rhombohedral Ga<sub>5</sub>N<sub>4</sub>Sb (space group R3m, no. 160) was studied in rMS-RPBEl, where its cell volume per atom equals 14.4 Å3/atom. Within DFT-LDA, In3GaPAs3 (space group R3m) is found to have a cell volume per atom of 25.4 Å3/atom.